Relaxed structures from a DFT study of these cases:
- interstitial Ar in Ti2AlC (P63/mmc)
- a neutral Al vacancy in Ti2AlC (P63/mmc)
- Ar trapped at a vacancy of Al in Ti2AlC (P63/mmc)
- a neutral C vacancy in Ti2AlC (P63/mmc)
- Ar trapped at a vacancy of C in Ti2AlC (P63/mmc)
- a neutral Ti vacancy in Ti2AlC (P63/mmc); reconstructed, with one Al atom moved from its own site to a site of Ti
- Ar trapped at a vacancy of Ti in Ti2AlC (P63/mmc)
- Ar migration by the interstitial mechanism in Ti2AlC (P63/mmc); on the way Ar takes a site of Al and pushes that atom out

They can include metastable forms, forms that only their symmetry keeps from distorting, and reference structures, such as a clean host or a free molecule. Many lattices were held, and may come from another functional. Learned potentials proposed many of the starting structures, and made any amorphous part.

A supercell (32 Al, 1 Ar, 31 C and 64 Ti atoms), relaxed in r2SCAN:
128
Lattice="6.1131 -10.5883 0 -6.1131 -10.5883 0 0 0 -13.7095" pbc="T T T"
C -1.52 -7.937 -13.704
C 1.523 -7.937 -13.704
C 0.001 -5.301 -13.704
Ti -1.528 -16.76 -12.56
Ti 1.53 -16.759 -12.56
Ti -3.05 -14.121 -12.559
Ti 0.001 -14.117 -12.559
Ti 3.053 -14.12 -12.559
Ti -1.521 -11.473 -12.56
Ti 1.524 -11.473 -12.56
Ti 0.001 -8.826 -12.555
Ti -1.529 -6.176 -12.556
Ti 1.532 -6.176 -12.556
Ti -3.048 -8.82 -12.549
Ti 3.051 -8.82 -12.549
Ti 0.001 -3.536 -12.55
Ti 0.002 -19.215 -12.424
Ti -4.412 -11.568 -12.424
Ti 4.417 -11.568 -12.425
Al -1.532 -15 -10.277
Al 1.533 -15 -10.277
Al 0.001 -12.344 -10.278
Al -4.57 -9.696 -10.267
Al -1.533 -9.708 -10.282
Al 1.534 -9.708 -10.282
Al 4.572 -9.697 -10.267
Al -3.06 -7.06 -10.281
Al 0.001 -7.058 -10.281
Al 3.061 -7.06 -10.281
Al -1.528 -4.404 -10.281
Al 1.529 -4.404 -10.281
Al 0.001 -1.777 -10.268
Al 0.001 -17.583 -10.247
Al -3 -12.382 -10.246
Al 3.002 -12.381 -10.247
Ti 0 -19.413 -8.016
Ti -1.529 -16.763 -8
Ti 1.529 -16.763 -8
Ti -3.055 -14.12 -8
Ti 0 -14.118 -8.003
Ti 3.055 -14.12 -8
Ti -4.586 -11.471 -8.016
Ti -1.526 -11.472 -8
Ti 1.526 -11.472 -8
Ti 4.586 -11.471 -8.016
Ti -3.058 -8.825 -8.005
Ti 0 -8.825 -8.009
Ti 3.058 -8.825 -8.005
Ti -1.529 -6.177 -8.009
Ti 1.529 -6.177 -8.009
Ti 0 -3.528 -8.004
C 0 -15.881 -6.85
C -3.059 -10.588 -6.855
C 0 -10.588 -6.855
C 3.059 -10.588 -6.855
C -4.586 -7.944 -6.855
C -1.527 -7.941 -6.86
C 1.527 -7.941 -6.86
C 4.586 -7.944 -6.855
C -3.057 -5.294 -6.855
C 0 -5.295 -6.859
C 3.057 -5.294 -6.855
C -1.527 -2.645 -6.855
C 1.527 -2.645 -6.855
C 0 0 -6.855
C -1.527 -13.236 -6.85
C 1.527 -13.236 -6.85
Ti 0 -17.648 -5.705
Ti -1.529 -15 -5.701
Ti 1.529 -15 -5.701
Ti -3.058 -12.352 -5.705
Ti 0 -12.352 -5.7
Ti 3.058 -12.352 -5.705
Ti -4.586 -9.706 -5.694
Ti -1.526 -9.705 -5.709
Ti 1.526 -9.705 -5.709
Ti 4.586 -9.706 -5.694
Ti -3.055 -7.057 -5.709
Ti 0 -7.058 -5.707
Ti 3.055 -7.057 -5.709
Ti -1.529 -4.414 -5.71
Ti 1.529 -4.414 -5.71
Ti 0 -1.763 -5.694
Al -3.001 -8.795 -3.463
Al 3.002 -8.796 -3.463
Al 0.001 -3.593 -3.462
Al 0.001 -19.399 -3.442
Al -1.528 -16.773 -3.428
Al 1.529 -16.773 -3.428
Al -3.06 -14.116 -3.428
Al 0.001 -14.119 -3.429
Al 3.061 -14.116 -3.428
Al -4.57 -11.48 -3.443
Al -1.533 -11.469 -3.428
Al 1.534 -11.469 -3.428
Al 4.573 -11.48 -3.442
Al 0.001 -8.832 -3.432
Al -1.532 -6.176 -3.432
Al 1.533 -6.176 -3.432
Ti -4.413 -9.608 -1.285
Ti 4.417 -9.608 -1.284
Ti 0.002 -1.959 -1.285
Ti 0.001 -17.64 -1.159
Ti -1.529 -15 -1.154
Ti 1.532 -15 -1.154
Ti -3.048 -12.356 -1.161
Ti 3.051 -12.356 -1.161
Ti 0.001 -12.35 -1.155
Ti -3.05 -7.055 -1.15
Ti 0.001 -7.059 -1.151
Ti 3.053 -7.056 -1.15
Ti -1.521 -9.704 -1.149
Ti 1.524 -9.704 -1.149
Ti -1.528 -4.416 -1.149
Ti 1.53 -4.416 -1.149
C -1.527 -18.53 0
C -3.055 -15.882 0
C 0.001 -15.875 -0.005
C -4.583 -13.234 0
C -1.52 -13.239 -0.006
C 1.523 -13.239 -0.006
Ar -6.108 -10.587 0.001
C -3.056 -10.588 0
C 0.001 -10.588 0
C 3.06 -10.588 0
C -4.583 -7.942 0
C -3.055 -5.294 0
C -1.527 -2.646 0

A supercell (32 Al, 1 Ar, 32 C and 63 Ti atoms), relaxed in r2SCAN:
128
Lattice="6.1131 -10.5883 0 -6.1131 -10.5883 0 0 0 -13.7095" pbc="T T T"
C 1.525 -18.526 -13.693
C 0.001 -15.881 -13.676
C 3.053 -15.88 -13.677
C 4.544 -13.26 -13.658
C -1.528 -13.24 -13.692
C 1.529 -13.24 -13.678
C 0.001 -10.59 -13.705
C 3.067 -10.596 -13.702
C -1.529 -7.94 -13.705
C 4.584 -7.948 -13.708
C -0.001 -5.282 -13.702
C 3.049 -5.291 -13.706
Ti -0.012 -19.409 -12.551
Ti -3.06 -14.129 -12.551
Ti -4.595 -11.477 -12.595
Ti -1.532 -11.46 -12.556
Ti -3.049 -8.833 -12.557
Ti -0.002 -8.826 -12.562
Ti 3.057 -8.828 -12.563
Ti 1.525 -6.176 -12.563
Ti -1.533 -16.768 -12.544
Ti 1.522 -16.771 -12.534
Ti -0.008 -14.119 -12.534
Ti 3.037 -14.129 -12.52
Ti 1.527 -11.464 -12.544
Ti 4.595 -11.468 -12.549
Ti -1.522 -6.183 -12.546
Ti 0.008 -3.522 -12.55
Al -0.004 -17.66 -10.279
Al -1.541 -14.996 -10.279
Al 1.517 -15.004 -10.275
Al -3.074 -12.344 -10.282
Al -0.011 -12.342 -10.28
Al 3.069 -12.341 -10.278
Al -4.587 -9.722 -10.281
Al -1.525 -9.702 -10.281
Al 1.528 -9.696 -10.282
Al 4.583 -9.702 -10.281
Al -3.053 -7.075 -10.28
Al 0.007 -7.062 -10.281
Al 3.048 -7.063 -10.283
Al -1.513 -4.406 -10.278
Al 1.527 -4.412 -10.281
Al 0.019 -1.752 -10.281
Ti -0.003 -19.42 -8.004
Ti -1.531 -16.767 -8.017
Ti 1.53 -16.766 -8.022
Ti -3.065 -14.117 -8.005
Ti 0.001 -14.117 -8.022
Ti 3.059 -14.117 -8.022
Ti -4.583 -11.47 -7.966
Ti -1.531 -11.461 -8.003
Ti 1.531 -11.465 -8.012
Ti 4.59 -11.461 -8.006
Ti -3.049 -8.832 -8.002
Ti 0.003 -8.823 -8.001
Ti 3.056 -8.823 -8.004
Ti -1.522 -6.178 -8.011
Ti 1.529 -6.178 -8.005
Ti 0.011 -3.53 -8.006
C -1.528 -18.527 -6.861
C 1.53 -18.516 -6.867
C -3.054 -15.884 -6.863
C 0.006 -15.879 -6.879
C 3.056 -15.879 -6.876
C -1.516 -13.241 -6.867
C 1.531 -13.239 -6.877
C 4.575 -13.241 -6.869
C 0.005 -10.587 -6.856
C 3.057 -10.588 -6.858
C -1.524 -7.938 -6.856
C 0.001 -5.294 -6.859
C -4.582 -13.233 -6.816
C -6.11 -10.587 -6.815
C -3.056 -10.588 -6.812
C 1.53 -7.94 -6.85
Ti -0.002 -17.63 -5.717
Ti -1.514 -15.011 -5.719
Ti 1.531 -15 -5.717
Ti -2.989 -12.392 -5.715
Ti 0.016 -12.359 -5.72
Ti 3.046 -12.36 -5.713
Ti -1.512 -9.697 -5.691
Ti 1.534 -9.706 -5.698
Ti 4.573 -9.694 -5.693
Ti -4.583 -9.627 -5.714
Ti 0.001 -7.052 -5.697
Ti 3.063 -7.054 -5.704
Ti -3.053 -7.043 -5.716
Ti -1.538 -4.418 -5.711
Ti 1.532 -4.429 -5.693
Ti -0.065 -1.804 -5.73
Ar -4.629 -11.498 -3.856
Al -0.107 -19.232 -3.419
Al -1.505 -16.753 -3.426
Al 1.525 -16.746 -3.422
Al -2.954 -14.307 -3.42
Al 0.017 -14.14 -3.422
Al 3.034 -14.138 -3.42
Al -1.338 -11.471 -3.42
Al 1.503 -11.501 -3.421
Al 4.332 -11.411 -3.424
Al 0.037 -8.802 -3.422
Al 3.015 -8.783 -3.425
Al -2.954 -8.664 -3.419
Al -1.565 -6.187 -3.421
Al 1.542 -6.233 -3.426
Al -0.071 -3.792 -3.426
Ti -1.531 -9.707 -1.164
Ti 4.596 -9.721 -1.166
Ti 3.061 -7.054 -1.151
Ti 1.52 -4.395 -1.165
Ti -0.005 -17.624 -1.131
Ti -1.512 -15.015 -1.129
Ti 1.52 -15.005 -1.124
Ti -2.993 -12.388 -1.135
Ti 0.015 -12.364 -1.126
Ti 3.045 -12.368 -1.124
Ti 1.529 -9.709 -1.147
Ti -4.583 -9.632 -1.136
Ti -0.004 -7.054 -1.149
Ti -3.057 -7.04 -1.13
Ti -1.546 -4.416 -1.126
Al -0.114 -1.832 -1.06
C -4.578 -13.224 -0.032
C -6.099 -10.587 -0.033
C -3.074 -10.598 -0.036
C 1.529 -7.94 -0.005
